According to r²SCAN, tetragonal Y3Pd2Mg (P4/mmm, no. 123) has a ρ_calc of 5.966 g/cm^3, a mean NN distance of 3.067 angstrom, a cell length a of 3.592 angstrom, a lattice constant c of 10.87 angstrom and a Mg-site bond length averaged over the 14 nearest neighbours of 3.435 angstrom.
According to r²SCAN, trigonal Na2SrSe2 (P-3m1, no. 164) (-2% biaxial strain parallel to (11-20)) has a computed min. direct gap of 3.103 eV.
At the SevenNet-0 (machine-learned potential) level, rhombohedral CdSnSe (R3m, no. 160) (remark: doubtful: it relaxed to a cell whose proportions differ from the given one's by over 8%) shows a V/N of 31 Å³ per atom.
At the HSE level, rhombohedral HfTiFe3Sb2 (R3m, no. 160) (at the lattice parameters of HfTiFe3As2) shows a computed band gap of 1.9 eV.
At the r²SCAN level, AgCu2In5 (Cm) (-2.4% biaxial strain in the (001) plane, other dimensions held) shows a strain energy per atom of 12.10 meV atom⁻¹ and a mean in-plane normal stress in the tension-positive convention of -4.112 GPa.
At the TM level, monoclinic HfAl2F8 (C2/m, no. 12) ((010) biaxial strain, ε_∥ = +2%, ε_⊥ = 0) shows a harmonic average of the effective mass of holes over crystal directions of 1.858 m_0.
At the HSE level, Sn (P43212) shows a computed min. direct gap of 0.482 eV. In the lab, Sn (α (gray tin), Fd-3m) shows a band gap of 0.0 eV (zero-gap).
At the vdW-DF3-opt1 level, orthorhombic HfPtGe (Pnma, no. 62) shows a V/N of 17 Å³ per atom.